Computed values

1. rhombohedral Sc₃GaAlN₅ (R3m), +1.5% uniaxial strain along [0001]: HSEsol theoretical band gap 3.30 eV
2. wurtzite CdS (P63mc), -1.5% uniaxial strain along [1-100], other dimensions held: mBJ theoretical band gap 2.68 eV; vs measured: unstrained CdS (hexagonal, P63mc): band gap 2.42 eV